crystal	symmetry	functional	computed energy gap [eV]
La3Nb2N5Se2	I4/mmm	HSE06	0.47